Computed values

* LiAgAlInS4 [I-4]: DFT (LDA) atomic volume 20.7 Å³ per atom
* NbAlCo2 [Amm2, orthorhombic], using the NbIrCo2 cell parameters: DFT-PBEsol calculated bandgap 0.00 eV